Simulation summary

At the PBE level, 4H-SiC (P63mc) (started as P63mc) shows a total energy with respect to the P3m1 structure of -0.33 meV atom⁻¹.